First-principles data

At the PET-OMat-S (machine-learned potential) level, TiTaSi4 in P21/m (P21/m order with 33% unlike pairs) shows an energy measured from that of the P21/m ordering with an unlike-pair fraction of 67% of -0.855 meV/atom.